Relaxed structures from a DFT study of an O vacancy near the interface of amorphous Al2O3 on bixbyite In2O3(001)

They can include metastable forms and reference structures, such as a clean host or a free molecule. Learned potentials proposed many of the starting structures, and made any amorphous part.

A periodic cell (Al44In48O137, charge +2), relaxed in r2SCAN:
229
Lattice="10.1571 0 0 0 10.1571 0 0 0 26.5713" pbc="T T T"
O 6.939 1.127 0.025
O 1.415 4.061 -0.002
O 1.403 1.362 0.125
O 6.473 4.086 0.171
O 3.627 9.552 0.306
In 5.144 5.596 1.105
In 7.454 7.818 1.133
In 0.047 10.014 1.116
In 5.162 0.579 1.195
In 10.15 5.039 1.222
In 2.495 7.985 1.161
In 7.7 2.679 1.28
In 2.615 2.798 1.328
O 9.206 1.385 2.144
O 4.084 4.138 2.167
O 1.125 6.523 2.161
O 6.179 9.166 2.161
O 3.869 6.892 2.339
O 8.652 4.189 2.496
O 6.651 6.364 2.48
O 8.947 8.733 2.458
O 1.516 9.323 2.468
O 3.587 1.366 2.565
O 6.351 1.754 2.652
O 1.266 3.777 2.672
In 7.697 0.167 3.386
In 2.606 5.336 3.389
In 0.344 7.849 3.718
In 5.438 7.804 3.696
In 4.821 2.752 3.779
In 9.91 2.758 3.76
In 2.596 0.226 4.069
In 7.671 5.289 4.066
O 1.288 1.786 4.845
O 6.37 3.721 4.825
O 8.999 6.857 4.801
O 3.91 8.771 4.756
O 8.67 1.318 4.88
O 3.59 4.192 4.907
O 1.627 6.438 4.891
O 6.701 9.22 4.883
O 6.234 6.485 5.238
O 1.175 9.175 5.233
O 4.034 1.393 5.295
O 9.119 4.101 5.266
In 5.16 10.017 6.249
In 0.086 0.552 6.264
In 7.709 2.745 6.261
In 2.633 2.752 6.277
In 5.167 4.943 6.279
In 0.083 5.628 6.26
In 2.606 7.828 6.256
In 7.679 7.816 6.254
O 6.284 1.405 7.188
O 1.212 4.092 7.218
O 4.038 6.486 7.203
O 9.127 9.154 7.183
O 1.671 1.311 7.595
O 9.068 1.776 7.65
O 6.751 4.178 7.566
O 8.676 6.403 7.562
O 6.352 8.796 7.644
O 3.59 9.247 7.555
O 3.98 3.707 7.683
O 1.282 6.854 7.66
In 7.714 0.198 8.424
In 2.634 5.285 8.463
In 0.467 2.73 8.796
In 5.533 2.743 8.801
In 4.829 7.819 8.782
In 9.913 7.829 8.788
In 2.643 0.197 9.136
In 7.746 5.28 9.12
O 6.4 6.858 9.844
O 6.767 1.317 9.936
O 3.99 1.759 9.933
O 9.096 3.708 9.865
O 1.312 8.779 9.909
O 1.696 4.148 10.004
O 3.615 6.401 9.979
O 8.702 9.251 9.951
O 6.345 4.09 10.313
O 9.191 6.465 10.339
O 4.064 9.174 10.328
O 1.231 1.392 10.378
In 5.19 0.543 11.324
In 7.787 2.738 11.274
In 0.147 4.919 11.329
In 5.245 5.631 11.299
In 2.668 7.833 11.326
In 7.726 7.815 11.298
In 0.113 10.011 11.333
In 2.676 2.704 11.369
O 4.14 4.052 12.211
O 6.282 9.148 12.238
O 9.175 1.388 12.38
O 1.252 6.444 12.382
O 6.431 1.825 12.601
O 8.772 4.13 12.618
O 6.818 6.372 12.603
O 4.035 6.892 12.694
O 9.102 8.781 12.671
O 1.681 9.205 12.689
O 3.642 1.318 12.842
O 1.404 3.678 12.8
In 7.668 0.157 13.436
In 2.777 5.288 13.439
In 4.963 2.743 13.83
In 0.423 7.76 13.838
In 10.014 2.721 13.902
In 5.542 7.748 13.928
In 7.915 5.324 14.146
In 2.608 0.062 14.281
O 4.098 4.405 14.887
O 8.954 6.993 14.896
O 6.989 8.987 14.892
O 6.774 3.561 15.039
O 4.196 9.027 15.013
O 5.872 1.242 15.14
O 1.087 1.395 15.063
O 8.72 1.116 15.223
O 9.425 4.209 15.264
O 2.179 6.238 15.291
O 6.205 6.199 15.263
O 1.206 8.874 15.514
Al 7.297 2.006 15.782
Al 8.007 8.08 15.927
Al 4.84 0.163 16.028
Al 0.017 0.151 16.082
Al 5.912 4.705 16.111
O 3.414 1.199 16.162
Al 3.147 4.932 16.328
O 1.699 3.866 16.427
Al 1.97 2.052 16.685
Al 0.134 4.788 16.654
Al 1.817 7.323 16.7
O 9.186 9.017 16.913
O 4.666 4.025 17.201
O 0.243 6.495 17.203
O 7.388 4.869 17.311
O 7.032 7.67 17.348
O 0.723 0.993 17.503
O 7.317 2.065 17.559
O 3.205 6.239 17.585
O 5.618 10.027 17.559
O 9.709 3.816 18.11
O 1.561 8.369 18.198
Al 7.968 3.523 18.329
Al 7.496 6.302 18.288
Al 9.918 8.057 18.313
O 2.466 2.65 18.44
Al 5.914 8.507 18.463
Al 4.15 3.13 18.613
Al 6.571 0.888 18.741
O 4.283 8.123 19.034
Al 1 3.466 19.141
Al 0.868 0.621 19.235
Al 4.139 6.285 19.162
O 6.026 6.378 19.22
O 8.809 6.902 19.36
O 5.092 1.817 19.461
Al 2.693 8.674 19.522
O 6.914 9.453 19.561
O 9.824 9.466 19.586
O 4.207 4.498 19.724
O 1.456 4.972 19.747
O 2.542 0.248 19.794
O 7.012 3.894 19.764
O 7.812 1.453 20.122
O 0.316 2.098 20.075
Al 8.379 9.855 20.618
Al 6.095 5.274 20.651
Al 4.004 0.971 20.849
O 2.43 7.45 20.766
Al 6.552 2.539 20.995
Al 1.59 5.953 21.112
O 4.579 6.246 21.224
Al 8.669 6.805 21.168
Al 9.271 2.191 21.474
O 3.242 2.53 21.53
Al 3.857 4.277 21.492
O 8.047 8.393 21.677
O 3.905 9.5 21.732
O 5.585 1.253 21.826
O 7.432 5.721 21.75
O 5.589 3.983 21.883
O 0.003 6.179 21.886
O 9.258 0.504 22.087
Al 4.035 7.695 22.092
O 7.836 2.936 22.171
O 0.259 3.339 22.298
O 2.432 4.886 22.322
Al 1.821 2.572 22.599
O 1.616 0.79 22.658
Al 7.169 4.344 23.025
Al 7.122 8.585 23.146
Al 0.138 4.936 23.181
Al 2.934 9.807 23.246
O 5.521 7.78 23.27
O 2.864 7.945 23.421
Al 0.174 0.092 23.525
Al 5.646 1.175 23.573
O 10.075 8.465 23.922
O 6.988 0.012 23.965
O 8.777 4.666 24.006
O 4.086 0.611 24.212
O 6.021 2.704 24.286
O 1.707 3.031 24.374
O 1.181 5.871 24.417
O 6.471 5.189 24.489
O 7.723 7.585 24.467
Al 1.513 7.839 24.523
Al 6.095 6.868 24.71
O 9.554 1.165 24.842
O 1.852 9.763 24.75
Al 2.265 4.615 25.098
Al 7.974 0.449 25.385
Al 9.266 7.715 25.399
Al 5.159 3.415 25.605
O 3.941 4.737 25.597
Al 7.955 4.758 25.601
Al 2.998 0.615 25.736
Al 0.405 2.54 25.659
O 0.933 7.798 26.241
O 9.089 3.455 26.336
O 8.672 9.181 26.325
O 4.09 2.085 26.414
O 5.804 7.142 26.418
O 8.724 6.244 26.485

A periodic cell (Al44In48O137, charge +1, net moment 1 μB), relaxed in r2SCAN:
229
Lattice="10.1571 0 0 0 10.1571 0 0 0 26.5713" pbc="T T T"
O 9.659 3.189 0.008
O 2.218 4.502 0.048
O 6.583 4.028 0.122
O 3.907 9.328 0.315
In 0.246 4.915 1.007
In 2.632 7.72 1.033
In 0.233 9.802 1.093
In 2.792 2.777 1.167
In 7.678 7.696 1.196
In 7.998 2.709 1.267
In 5.373 5.429 1.276
In 5.213 0.436 1.388
O 9.353 1.223 2.102
O 1.236 6.398 2.122
O 6.366 9.05 2.144
O 4.266 3.983 2.201
O 4.029 6.761 2.347
O 1.741 9.141 2.418
O 3.652 1.313 2.549
O 8.858 4.176 2.503
O 6.822 6.296 2.531
O 9.125 8.636 2.474
O 6.527 1.697 2.58
O 1.427 3.632 2.553
In 2.708 5.213 3.347
In 7.876 0.102 3.374
In 10.066 2.703 3.717
In 0.514 7.734 3.693
In 5.55 7.728 3.718
In 4.961 2.664 3.786
In 2.682 0.146 4.037
In 7.847 5.22 4.093
O 1.403 1.725 4.839
O 6.497 3.665 4.819
O 9.136 6.812 4.824
O 4.028 8.719 4.76
O 8.798 1.285 4.866
O 3.705 4.123 4.903
O 1.763 6.346 4.879
O 6.819 9.18 4.865
O 1.275 9.112 5.22
O 4.136 1.33 5.277
O 9.267 4.03 5.276
O 6.366 6.426 5.252
In 2.708 7.777 6.241
In 7.791 7.78 6.248
In 5.262 9.97 6.235
In 0.189 0.502 6.252
In 2.735 2.705 6.264
In 7.82 2.699 6.254
In 5.264 4.9 6.265
In 0.195 5.587 6.263
O 6.371 1.371 7.19
O 1.315 4.053 7.228
O 4.137 6.445 7.208
O 9.217 9.126 7.193
O 1.751 1.287 7.592
O 6.842 4.134 7.568
O 8.77 6.364 7.573
O 6.443 8.759 7.639
O 3.672 9.218 7.553
O 9.154 1.736 7.657
O 4.067 3.673 7.685
O 1.375 6.825 7.664
In 7.785 0.177 8.423
In 2.723 5.254 8.461
In 0.531 2.719 8.786
In 5.611 2.716 8.796
In 4.894 7.808 8.771
In 9.985 7.798 8.784
In 2.712 0.184 9.123
In 7.8 5.263 9.114
O 6.45 6.844 9.847
O 4.043 1.763 9.95
O 9.151 3.688 9.887
O 1.359 8.782 9.899
O 6.828 1.301 9.954
O 1.746 4.149 10.012
O 3.668 6.401 9.985
O 8.754 9.231 9.953
O 6.394 4.085 10.325
O 4.118 9.174 10.328
O 1.282 1.387 10.372
O 9.225 6.457 10.351
In 5.223 0.557 11.329
In 7.823 2.739 11.291
In 0.176 4.91 11.323
In 5.284 5.637 11.298
In 2.705 7.847 11.309
In 7.754 7.814 11.292
In 0.143 10.023 11.313
In 2.7 2.708 11.368
O 4.159 4.073 12.206
O 6.306 9.161 12.235
O 9.216 1.405 12.391
O 1.266 6.461 12.353
O 6.451 1.841 12.632
O 6.83 6.393 12.62
O 8.796 4.151 12.666
O 4.051 6.918 12.699
O 9.113 8.797 12.661
O 1.698 9.22 12.67
O 1.411 3.69 12.809
O 3.64 1.351 12.869
In 7.702 0.171 13.423
In 2.773 5.32 13.411
In 4.958 2.797 13.829
In 0.415 7.765 13.804
In 10.012 2.773 13.939
In 5.524 7.809 13.925
In 7.908 5.352 14.172
In 2.553 0.114 14.277
O 4.023 4.452 14.873
O 8.946 7.017 14.911
O 6.974 9.03 14.879
O 6.736 3.628 15.043
O 4.153 9.117 15.021
O 1.074 1.454 15.111
O 8.687 1.167 15.208
O 5.801 1.335 15.199
O 2.104 6.319 15.249
O 6.178 6.255 15.275
O 9.362 4.186 15.396
O 1.111 8.944 15.448
Al 7.271 2.068 15.78
Al 7.96 8.098 15.927
Al 4.762 0.249 16.068
Al 10.121 0.207 16.097
Al 5.91 4.771 16.144
O 3.345 1.259 16.337
Al 3.091 5.019 16.309
O 1.656 3.94 16.446
Al 1.705 7.402 16.641
Al 1.89 2.143 16.762
Al 0.094 4.825 16.758
O 9.105 9.08 16.91
O 4.617 4.124 17.181
O 7.391 4.911 17.34
O 0.187 6.549 17.26
O 6.992 7.689 17.351
O 0.583 1.129 17.541
O 5.619 10.043 17.532
O 7.336 2.128 17.556
O 3.042 6.301 17.587
O 1.414 8.603 17.986
Al 7.375 6.333 18.345
Al 9.817 8.12 18.311
Al 7.982 3.574 18.386
O 9.766 4.014 18.377
O 2.383 2.824 18.541
Al 5.837 8.497 18.46
Al 4.109 3.234 18.588
Al 6.534 0.911 18.699
O 4.172 8.259 18.972
O 5.879 6.499 19.232
Al 0.7 0.709 19.263
Al 3.81 6.433 19.273
Al 2.549 8.766 19.287
O 5 1.863 19.395
O 8.699 6.953 19.393
Al 1.047 3.586 19.476
O 6.81 9.463 19.566
O 9.71 9.506 19.617
O 6.893 3.955 19.715
O 4.157 4.583 19.715
O 2.398 0.29 19.77
O 7.703 1.481 20.062
O 2.166 7.254 20.096
O 0.231 2.167 20.197
Al 5.846 5.281 20.602
Al 8.208 9.863 20.637
Al 3.884 1.008 20.742
O 1.768 4.707 20.662
Al 6.434 2.579 20.894
O 4.336 6.332 21.206
Al 8.417 6.804 21.184
Al 1.465 6.322 21.396
O 3.035 2.414 21.514
Al 3.556 4.219 21.477
Al 9.191 2.273 21.569
O 5.504 1.191 21.704
O 7.148 5.758 21.746
O 3.687 9.472 21.75
O 5.371 3.92 21.788
O 7.851 8.403 21.764
O 9.907 6.144 21.9
O 9.105 0.542 22.035
O 7.697 3.004 22.095
Al 3.926 7.721 22.165
O 0.124 3.368 22.538
O 2.279 7.28 22.709
Al 1.813 2.761 22.869
O 1.454 0.89 22.971
Al 6.757 4.21 23.106
O 2.786 4.403 23.093
Al 2.903 10.101 23.185
Al 9.783 4.94 23.296
Al 6.958 8.313 23.307
Al 10.108 0.034 23.382
Al 5.683 1.127 23.426
O 5.211 7.822 23.45
O 0.064 8.529 23.938
O 6.885 10.008 23.994
O 4.083 0.846 24.125
O 6.139 2.654 24.147
O 8.27 4.676 24.12
O 5.868 5.279 24.299
O 0.738 5.803 24.428
O 7.861 7.327 24.431
Al 1.714 7.573 24.457
O 1.603 3.002 24.634
O 2.579 9.16 24.595
O 9.474 1.004 24.786
Al 2.225 4.788 24.83
Al 4.918 6.649 24.809
O 3.195 6.46 25.114
Al 7.39 5.722 25.311
Al 7.933 0.314 25.373
Al 9.413 7.702 25.374
Al 0.469 2.134 25.605
Al 3.247 0.329 25.728
Al 5.843 2.652 25.847
O 0.933 7.896 26.235
O 5.991 6.764 26.298
O 8.618 9.122 26.314
O 6.953 1.315 26.418
O 1.642 1.044 26.498
O 4.331 1.882 26.459
O 8.775 6.289 26.511

A periodic cell (Al44In48O137, charge +2), relaxed in r2SCAN:
229
Lattice="10.1571 0 0 0 10.1571 0 0 0 26.5713" pbc="T T T"
O 9.655 3.186 0.015
O 2.217 4.503 0.062
O 6.564 4.004 0.156
O 3.902 9.328 0.328
In 0.24 4.911 1.002
In 2.636 7.712 1.023
In 0.233 9.785 1.079
In 2.784 2.77 1.166
In 7.669 7.695 1.189
In 7.993 2.698 1.265
In 5.374 5.42 1.276
In 5.215 0.436 1.384
O 9.351 1.209 2.097
O 1.237 6.39 2.116
O 6.362 9.048 2.143
O 4.257 3.983 2.204
O 4.028 6.755 2.343
O 1.738 9.133 2.417
O 8.851 4.166 2.504
O 6.818 6.296 2.532
O 9.122 8.628 2.473
O 3.652 1.31 2.552
O 6.524 1.687 2.589
O 1.42 3.624 2.556
In 2.703 5.205 3.341
In 7.877 0.094 3.37
In 10.059 2.696 3.715
In 0.515 7.729 3.686
In 5.554 7.726 3.714
In 4.955 2.66 3.785
In 2.679 0.141 4.033
In 7.844 5.216 4.092
O 4.028 8.713 4.747
O 1.4 1.719 4.832
O 6.493 3.663 4.81
O 9.135 6.807 4.814
O 8.796 1.281 4.857
O 3.701 4.119 4.897
O 1.763 6.344 4.868
O 6.819 9.174 4.857
O 6.363 6.422 5.246
O 1.274 9.108 5.212
O 4.133 1.322 5.271
O 9.263 4.027 5.271
In 2.706 7.773 6.239
In 7.789 7.776 6.247
In 5.26 9.966 6.235
In 0.188 0.499 6.252
In 2.731 2.7 6.263
In 7.817 2.696 6.253
In 5.261 4.895 6.265
In 0.191 5.584 6.262
O 6.371 1.368 7.177
O 1.313 4.049 7.215
O 4.133 6.442 7.196
O 9.214 9.123 7.18
O 3.668 9.215 7.54
O 1.75 1.282 7.583
O 9.154 1.733 7.646
O 6.841 4.132 7.558
O 8.765 6.36 7.562
O 6.439 8.755 7.628
O 4.067 3.669 7.673
O 1.369 6.823 7.65
In 7.783 0.174 8.423
In 2.72 5.251 8.46
In 0.528 2.716 8.787
In 5.608 2.714 8.798
In 4.891 7.806 8.772
In 9.982 7.795 8.785
In 2.708 0.181 9.123
In 7.797 5.262 9.115
O 6.448 6.844 9.839
O 6.824 1.301 9.943
O 4.038 1.759 9.937
O 9.145 3.684 9.876
O 1.359 8.779 9.888
O 8.753 9.227 9.942
O 1.74 4.144 9.997
O 3.664 6.402 9.972
O 6.39 4.085 10.313
O 9.222 6.453 10.339
O 4.116 9.172 10.318
O 1.279 1.383 10.36
In 5.216 0.557 11.334
In 7.819 2.739 11.292
In 0.17 4.906 11.323
In 5.282 5.635 11.3
In 2.702 7.847 11.31
In 7.751 7.814 11.294
In 0.141 10.021 11.317
In 2.698 2.705 11.365
O 4.154 4.07 12.19
O 6.304 9.161 12.229
O 1.261 6.461 12.343
O 9.21 1.404 12.383
O 6.443 1.844 12.624
O 6.828 6.391 12.614
O 8.788 4.152 12.66
O 4.05 6.915 12.69
O 9.113 8.795 12.654
O 1.699 9.221 12.663
O 1.398 3.687 12.789
O 3.638 1.347 12.857
In 7.696 0.172 13.425
In 2.763 5.316 13.404
In 4.952 2.797 13.834
In 0.416 7.763 13.807
In 10.007 2.773 13.94
In 5.518 7.804 13.93
In 7.904 5.351 14.172
In 2.552 0.115 14.278
O 3.981 4.42 14.856
O 8.943 7.019 14.906
O 6.974 9.023 14.875
O 6.735 3.628 15.049
O 4.154 9.117 15.016
O 1.075 1.46 15.105
O 8.688 1.169 15.202
O 5.807 1.328 15.19
O 2.104 6.327 15.242
O 6.162 6.241 15.269
O 9.364 4.193 15.391
O 1.11 8.95 15.444
Al 7.271 2.067 15.782
Al 7.969 8.105 15.929
Al 4.765 0.248 16.064
Al 10.125 0.213 16.097
Al 5.94 4.772 16.171
O 3.347 1.26 16.325
Al 3.092 5.018 16.301
O 1.654 3.944 16.451
Al 1.709 7.402 16.642
Al 1.895 2.149 16.759
Al 0.093 4.829 16.759
O 9.109 9.087 16.911
O 4.622 4.131 17.174
O 7.407 4.915 17.35
O 0.187 6.555 17.259
O 6.996 7.686 17.347
O 0.589 1.134 17.54
O 5.623 10.047 17.53
O 7.339 2.134 17.558
O 3.044 6.3 17.584
O 1.421 8.605 17.985
Al 9.825 8.127 18.312
Al 7.993 3.572 18.396
O 9.773 4.018 18.381
Al 7.388 6.34 18.352
O 2.392 2.828 18.542
Al 5.844 8.501 18.457
Al 4.116 3.241 18.585
Al 6.538 0.915 18.699
O 4.18 8.258 18.972
O 5.89 6.503 19.239
Al 0.708 0.717 19.263
Al 3.817 6.435 19.268
Al 2.558 8.772 19.284
O 5.007 1.872 19.398
O 8.709 6.959 19.401
Al 1.057 3.591 19.477
O 6.818 9.468 19.564
O 9.719 9.513 19.619
O 6.903 3.961 19.724
O 4.165 4.587 19.716
O 2.407 0.295 19.773
O 7.711 1.488 20.066
O 2.177 7.264 20.104
O 0.241 2.173 20.203
Al 5.853 5.285 20.606
Al 8.216 9.868 20.635
Al 3.886 1.018 20.741
O 1.775 4.712 20.671
Al 6.439 2.583 20.896
O 4.34 6.328 21.214
Al 8.422 6.808 21.188
Al 1.469 6.329 21.396
O 3.04 2.422 21.527
Al 3.561 4.231 21.483
Al 9.194 2.279 21.569
O 5.506 1.196 21.706
O 5.376 3.925 21.797
O 7.152 5.764 21.76
O 7.856 8.408 21.768
O 3.69 9.476 21.758
O 9.914 6.152 21.911
O 9.109 0.547 22.041
O 7.7 3.006 22.105
Al 3.928 7.724 22.159
O 0.127 3.372 22.551
O 2.286 7.276 22.721
Al 1.818 2.768 22.876
O 1.457 0.896 22.991
Al 6.761 4.216 23.106
O 2.791 4.412 23.11
Al 2.909 10.107 23.19
Al 9.789 4.947 23.299
Al 6.955 8.317 23.302
Al 10.11 0.038 23.384
Al 5.684 1.132 23.425
O 5.209 7.822 23.457
O 0.069 8.533 23.95
O 6.882 10.008 23.998
O 4.09 0.846 24.14
O 8.276 4.684 24.128
O 6.143 2.655 24.157
O 5.871 5.281 24.317
O 7.859 7.341 24.441
O 0.737 5.817 24.452
Al 1.715 7.582 24.455
O 1.605 3.007 24.649
O 2.579 9.165 24.604
O 9.473 0.998 24.8
Al 2.224 4.793 24.839
Al 4.917 6.655 24.814
O 3.195 6.477 25.157
Al 7.397 5.739 25.299
Al 7.927 0.312 25.373
Al 9.415 7.707 25.375
Al 0.465 2.133 25.605
Al 3.245 0.327 25.731
Al 5.834 2.644 25.851
O 5.995 6.763 26.313
O 0.926 7.928 26.261
O 8.613 9.122 26.324
O 6.942 1.302 26.43
O 1.634 1.044 26.515
O 4.322 1.878 26.471
O 8.777 6.291 26.518

A periodic cell (Al44In48O137, charge +2), relaxed in HSE06:
229
Lattice="10.1571 0 0 0 10.1571 0 0 0 26.5713" pbc="T T T"
O 1.623 1.258 0.007
O 6.42 3.99 0.237
O 1.777 4.285 0.194
O 3.816 9.435 0.388
In 5.148 5.531 1.011
In 0.034 4.981 1.125
In 7.576 7.736 1.157
In 2.558 7.872 1.161
In 0.136 9.998 1.166
In 2.69 2.787 1.341
In 7.888 2.77 1.268
In 5.177 0.498 1.413
O 6.31 9.104 2.147
O 9.254 1.335 2.178
O 4.143 4.101 2.203
O 1.144 6.473 2.155
O 3.942 6.835 2.334
O 8.747 4.213 2.537
O 6.674 6.326 2.466
O 9.035 8.714 2.471
O 1.614 9.274 2.454
O 3.614 1.346 2.619
O 6.452 1.734 2.613
O 1.339 3.686 2.726
In 7.788 0.144 3.402
In 2.638 5.277 3.369
In 5.491 7.744 3.684
In 0.406 7.79 3.71
In 9.972 2.747 3.795
In 4.888 2.75 3.784
In 2.632 0.19 4.103
In 7.715 5.274 4.066
O 3.971 8.74 4.749
O 6.425 3.699 4.832
O 9.046 6.835 4.811
O 8.725 1.306 4.899
O 1.329 1.738 4.887
O 3.642 4.166 4.924
O 1.681 6.396 4.886
O 6.746 9.194 4.867
O 6.282 6.458 5.244
O 1.216 9.135 5.232
O 4.088 1.371 5.298
O 9.156 4.08 5.291
In 2.653 7.793 6.245
In 5.207 9.991 6.24
In 0.129 0.521 6.279
In 2.679 2.731 6.282
In 7.751 2.725 6.273
In 5.203 4.922 6.28
In 0.123 5.608 6.262
In 7.721 7.796 6.251
O 6.325 1.382 7.193
O 1.253 4.072 7.224
O 4.074 6.461 7.209
O 9.159 9.136 7.189
O 3.624 9.224 7.548
O 1.705 1.298 7.609
O 6.777 4.153 7.571
O 8.711 6.386 7.566
O 6.385 8.776 7.636
O 9.104 1.749 7.66
O 4.014 3.691 7.693
O 1.315 6.836 7.656
In 7.741 0.182 8.424
In 2.663 5.267 8.462
In 0.491 2.719 8.795
In 5.56 2.723 8.799
In 4.851 7.808 8.774
In 9.941 7.807 8.784
In 2.669 0.179 9.133
In 7.765 5.265 9.114
O 6.413 6.84 9.836
O 6.787 1.305 9.936
O 4.011 1.744 9.941
O 9.114 3.692 9.867
O 1.327 8.77 9.911
O 8.724 9.23 9.944
O 1.707 4.141 10.004
O 3.629 6.398 9.975
O 6.36 4.079 10.309
O 9.202 6.452 10.333
O 4.076 9.163 10.324
O 1.251 1.377 10.376
In 5.202 0.535 11.318
In 7.793 2.729 11.272
In 0.154 4.91 11.321
In 5.252 5.622 11.286
In 2.676 7.828 11.323
In 7.737 7.803 11.283
In 0.124 10.002 11.322
In 2.682 2.697 11.361
O 4.138 4.053 12.202
O 6.298 9.144 12.218
O 9.182 1.38 12.376
O 1.25 6.441 12.386
O 6.436 1.808 12.603
O 8.774 4.129 12.61
O 6.814 6.372 12.587
O 4.035 6.885 12.685
O 9.109 8.775 12.655
O 1.676 9.193 12.696
O 3.631 1.321 12.844
O 1.403 3.672 12.793
In 7.684 0.138 13.417
In 2.771 5.292 13.425
In 4.952 2.741 13.808
In 0.411 7.758 13.839
In 10.008 2.723 13.886
In 5.534 7.759 13.906
In 7.902 5.324 14.129
In 2.581 0.069 14.28
O 4.069 4.41 14.866
O 8.93 6.994 14.88
O 6.975 8.988 14.872
O 6.745 3.565 15.011
O 4.177 9.047 14.977
O 1.05 1.385 15.072
O 8.684 1.109 15.211
O 5.811 1.261 15.159
O 6.192 6.204 15.236
O 9.395 4.189 15.253
O 2.142 6.234 15.293
O 1.175 8.865 15.533
Al 7.259 2.006 15.754
Al 7.964 8.064 15.922
Al 4.791 0.162 16.03
Al 10.136 0.144 16.091
Al 5.879 4.71 16.077
O 3.358 1.185 16.192
Al 3.111 4.939 16.305
O 1.666 3.865 16.427
Al 0.095 4.785 16.637
Al 1.916 2.048 16.693
Al 1.759 7.306 16.719
O 9.144 9.008 16.91
O 4.626 4.034 17.163
O 0.191 6.48 17.197
O 7.352 4.874 17.291
O 6.98 7.67 17.348
O 0.667 1 17.52
O 7.264 2.062 17.527
O 3.168 6.239 17.578
O 5.544 9.979 17.562
O 9.678 3.838 18.117
Al 7.929 3.517 18.299
Al 7.452 6.3 18.283
Al 9.852 8.073 18.327
O 1.496 8.309 18.263
O 2.406 2.664 18.449
Al 5.832 8.466 18.495
Al 4.104 3.124 18.554
Al 6.515 0.865 18.706
Al 4.098 6.255 19.15
O 4.182 8.107 19.132
Al 0.974 3.534 19.153
O 5.967 6.401 19.202
Al 0.794 0.677 19.264
O 5.013 1.804 19.399
O 8.755 6.925 19.361
Al 2.572 8.636 19.62
O 6.837 9.437 19.564
O 9.758 9.507 19.583
O 6.965 3.919 19.715
O 4.163 4.477 19.668
O 2.456 0.233 19.837
O 1.446 5.007 19.843
O 7.736 1.455 20.043
O 0.288 2.188 20.125
Al 8.292 9.874 20.605
Al 6.062 5.287 20.651
Al 3.944 1.004 20.784
Al 6.53 2.559 20.909
O 2.301 7.513 20.991
O 4.471 6.221 21.185
Al 8.59 6.828 21.175
Al 1.515 5.934 21.264
Al 3.818 4.254 21.417
Al 9.266 2.302 21.518
O 3.183 2.504 21.535
O 5.571 1.222 21.727
O 7.361 5.746 21.723
O 8.017 8.428 21.719
O 5.524 3.936 21.808
O 3.749 9.541 21.846
O 9.235 0.58 21.994
O 10.049 6.172 21.951
O 7.771 2.967 22.123
Al 3.958 7.691 22.12
O 2.409 4.747 22.353
O 0.128 3.439 22.497
Al 1.821 2.913 22.699
O 1.568 1.057 22.925
Al 6.915 4.22 23.148
Al 3.024 0.116 23.248
Al 9.919 5.027 23.346
O 5.455 7.865 23.277
Al 7.111 8.413 23.253
Al 0.085 0.176 23.377
Al 5.812 1.175 23.443
O 3.175 7.2 23.67
O 0.184 8.633 23.909
O 7.062 10.108 23.958
O 4.249 0.893 24.223
O 6.208 2.724 24.179
O 8.394 4.779 24.156
O 6.001 5.389 24.191
O 8.048 7.469 24.39
O 1.786 3.237 24.5
O 0.905 5.919 24.478
Al 1.732 7.846 24.503
Al 4.818 6.656 24.575
O 2.456 9.485 24.679
O 9.613 1.165 24.769
Al 2.209 4.897 25.198
Al 7.44 5.954 25.192
Al 8.058 0.465 25.35
Al 9.505 7.82 25.413
Al 0.563 2.407 25.607
O 3.701 5.762 25.719
Al 3.246 0.5 25.808
Al 5.794 2.664 25.86
O 6.117 6.891 26.202
O 1.059 7.916 26.215
O 8.761 9.273 26.317
O 6.939 1.327 26.407
O 4.278 1.953 26.535
O 8.818 6.423 26.526
O 9.52 3.248 26.564
